Compound  Space group  Case  Method  Remark  Result
GaAs  F-43m  coherent twin boundary on (111), a rotation twin, under 2% tensile biaxial strain in the plane  LDA on r2SCAN geometries  -  step in an electron's potential energy across the fault (going towards the cation face) 0.003 eV
diamond cubic Si  Fd-3m  Al on Si's site next to Ge on Si's site, charge -1, atom: Si with 3 Si at 2.34 Å and 1 Al at 2.41 Å, 2.4 Å from the defect  PBEsol ΔSCF on r2SCAN geometries  such values missed their lab check; one k-point can split like atoms by about 0.3 eV; the frozen core may make Si's shifts 10 to 20% too large  core-level Si 2p binding-energy shift (relative to the perfect crystal) -0.78 eV